Calculated properties

* α-cristobalite SiO2(101) surface with 4.9 single silanol groups per nm², surface O atom (bonded to Si, and to Ga of the adsorbate; accepting an H bond from O; 0.4 Å below the adsorbate-free surface's top heavy atom) beside the adsorbed product of the step O-GaEt2* + O3 → O-GaEt(CH2CH2-OOOH)* (earlier: GaEt3 binds at O-H and loses Et as C2H6), surface concentration Γ = 0.61 nm⁻²: HSE06 ΔSCF on r2SCAN+rVV10 geometries (remark: its lab check passed, but had no case like this; the product may have lower forms) binding energy Eb of the oxygen 1s level with respect to the vacuum level of the surface without adsorbates (calibrated to one measured line) 536.55 eV, O 1s BE shift from the substrate signal -1.40 eV
* chlorinated α-Al2O3(0001) surface with 5.1 nm⁻² terminal Cl and 5.1 nm⁻² bridging OH, surface O atom (bonded to 3 Al, and to Si of the adsorbate; 2.8 Å below the adsorbate-free surface's top heavy atom; one of 2 alike) beside the adsorbed product of the step O-H* + SiH2(NEt2)2 → O-SiH2(NEt2)* + HNEt2, surface concentration Γ = 0.73 nm⁻²: PBEsol ΔSCF on r2SCAN+rVV10 geometries (remark: its lab check passed, but had no case like this; the product may have lower forms) binding energy Eb of the oxygen 1s level with respect to the vacuum level of the surface without adsorbates (calibrated to one measured line) 538.40 eV, O 1s BE shift from the substrate signal 0.35 eV
* bare monoclinic-phase HfO2 (001) substrate, surface O atom (bonded to 4 Hf; 2.7 Å below the adsorbate-free surface's top heavy atom) beside reacted XeF2 (split into Xe (on Hf) and 2 × F (on Hf)), surface concentration Γ = 0.95 nm⁻²: r2SCAN ΔSCF on r2SCAN+rVV10 geometries (remark: its lab check passed, but had no case like this; the surface is metastable, as it has a lower form; other products may be lower) binding energy Eb of the oxygen 1s level with respect to the vacuum level of the surface without adsorbates (calibrated to one measured line) 536.11 eV, O 1s BE shift from the substrate signal 0.06 eV, initial-state part of BE(O 1s) − BE(substrate O 1s) 0.06 eV, core-hole screening contribution to the O 1s BE shift relative to the substrate signal 0.00 eV
* hydroxylated m-ZrO2(-111) slab with 4.5 bridge-bonded OH per nm² of surface, surface O atom (bonded to H and Zr, and to Zr of the adsorbate; 0.2 Å above the adsorbate-free surface's top heavy atom) beside intact adsorbed Zr(NMe2)4, surface concentration Γ = 0.75 nm⁻²: HSE06 ΔSCF on r2SCAN+rVV10 geometries (remark: its lab check passed, but had no case like this; a bond of the surface opens) binding energy Eb of the oxygen 1s level with respect to the vacuum level of the surface without adsorbates (calibrated to one measured line) 536.27 eV, O 1s BE shift from the substrate signal 1.64 eV